DFT results

- Li2Al2Si3O10 (space group P-1), F on O's site: the study of a defect (r2SCAN, against HSE06's band edges, with one trapped carrier's self-interaction removed) formation energy of the defect with the Fermi level at mid-gap, under growth conditions that favour it -0.02 eV
- ZnBeS2 (space group P3m1), P on S's site: the study of a defect (r2SCAN+rVV10, against HSE06's band edges, with one trapped carrier's self-interaction removed) formation energy of the defect with the Fermi level at mid-gap, under growth conditions that favour it 0.25 eV
- Cu2ZnSiS4 (space group Pnma), P on S's site: the study of a defect (r2SCAN+rVV10, against HSE06's band edges) formation energy of the defect with the Fermi level at mid-gap, under growth conditions that favour it 0.44 eV, E_peak of the acceptor emission 2.31 eV, classical capture barrier 15.96 eV
- Cs3Cu3Nb2Te8 (space group C2/c), interstitial H atom: the study of a defect (r2SCAN+rVV10, against HSE06's band edges) formation energy of the defect with the Fermi level at mid-gap, under growth conditions that favour it 1.87 eV, ΔE_form(H_i, q = +1) at the VBM 1.11 eV
- CsInS3 (space group P21/c), interstitial H: the study of a defect (r2SCAN+rVV10, against HSE06's band edges) formation energy of the defect with the Fermi level at mid-gap, under growth conditions that favour it 0.69 eV
- Rb2CuRhCl6 (space group P-3m1), interstitial H atom: the study of a defect (r2SCAN+rVV10, against HSE06's band edges) formation energy of the defect with the Fermi level at mid-gap, under growth conditions that favour it 1.56 eV, ΔE_form(H_i, q = +1) at the VBM 0.99 eV
- Cd4GeSe6 (space group Cc), interstitial H: the study of a defect (r2SCAN+rVV10, against HSE06's band edges) formation energy of the defect with the Fermi level at mid-gap, under growth conditions that favour it 0.92 eV, ΔE_form(H_i, q = +1) at the VBM 0.09 eV
- Cs3Tl2Cl9 (space group P-3m1), interstitial H: the study of a defect (r2SCAN+rVV10, against HSE06's band edges) formation energy of the defect with the Fermi level at mid-gap, under growth conditions that favour it -0.48 eV
- TlCl (space group Pm-3m), S on Cl's site: the study of a defect (r2SCAN+rVV10, against HSE06's band edges, with one trapped carrier's self-interaction removed) formation energy of the defect with the Fermi level at mid-gap, under growth conditions that favour it 0.49 eV
- Sr2RuH6 (space group Fm-3m), native H interstitial: the study of a defect (r2SCAN, against HSE06's band edges) formation energy of the defect with the Fermi level at mid-gap, under growth conditions that favour it 1.20 eV
- YMgI5 (space group I4/m), Te at the I position: the study of a defect (r2SCAN+rVV10, against HSE06's band edges, with one trapped carrier's self-interaction removed) formation energy of the defect with the Fermi level at mid-gap, under growth conditions that favour it -0.08 eV
- LiBC (space group P63/mmc), interstitial H atom: the study of a defect (r2SCAN, against HSE06's band edges) formation energy of the defect with the Fermi level at mid-gap, under growth conditions that favour it 1.87 eV
- NaYTe2 (space group R-3m), interstitial H: the study of a defect (r2SCAN+rVV10, against HSE06's band edges) formation energy of the defect with the Fermi level at mid-gap, under growth conditions that favour it 1.75 eV
- GeO(SO4) (space group C2/c), interstitial H atom: the study of a defect (r2SCAN, against HSE06's band edges, with one trapped carrier's self-interaction removed) formation energy of the defect with the Fermi level at mid-gap, under growth conditions that favour it 0.09 eV
- Zn3S2F2 (space group I-4m2), Li at the Zn position: the study of a defect (r2SCAN, against HSE06's band edges, with one trapped carrier's self-interaction removed) formation energy of the defect with the Fermi level at mid-gap, under growth conditions that favour it 0.57 eV
- monoclinic As2Se3 (space group P21/c), interstitial H: the study of a defect (r2SCAN+rVV10, against HSE06's band edges) formation energy of the defect with the Fermi level at mid-gap, under growth conditions that favour it 1.50 eV
- LiIO3 (space group P63), interstitial H atom: the study of a defect (r2SCAN+rVV10, against HSE06's band edges) formation energy of the defect with the Fermi level at mid-gap, under growth conditions that favour it 1.27 eV
- BiAuW2O8 (space group C2/c), Nb at the W position: the study of a defect (r2SCAN, against HSE06's band edges, with one trapped carrier's self-interaction removed) formation energy of the defect with the Fermi level at mid-gap, under growth conditions that favour it -0.39 eV, E_peak of the acceptor emission 1.70 eV
- ZrRhAs (space group F-43m), interstitial H: the study of a defect (r2SCAN+rVV10, against HSE06's band edges) formation energy of the defect with the Fermi level at mid-gap, under growth conditions that favour it 1.90 eV, ΔE_form(H_i, q = +1) at the VBM 1.06 eV
- SrCu2SiSe4 (space group Ama2), interstitial H atom: the study of a defect (r2SCAN+rVV10, against HSE06's band edges) formation energy of the defect with the Fermi level at mid-gap, under growth conditions that favour it 0.68 eV, ΔE_form(H_i, q = +1) at the VBM 1.17 eV
- KCaBr3 (space group Cmcm), interstitial H atom: the study of a defect (r2SCAN, against HSE06's band edges) formation energy of the defect with the Fermi level at mid-gap, under growth conditions that favour it 2.43 eV
- YAgS2 (space group Pnma), P at the S position: the study of a defect (r2SCAN+rVV10, against HSE06's band edges) formation energy of the defect with the Fermi level at mid-gap, under growth conditions that favour it 1.71 eV, E_peak of the acceptor emission 1.90 eV, classical capture barrier 1.96 eV
- LaScS3 (space group Pnma), P on S's site: the study of a defect (r2SCAN, against HSE06's band edges) formation energy of the defect with the Fermi level at mid-gap, under growth conditions that favour it 1.12 eV
- PbCu2O2 (space group C2/c), interstitial H atom: the study of a defect (r2SCAN, against HSE06's band edges) formation energy of the defect with the Fermi level at mid-gap, under growth conditions that favour it 1.11 eV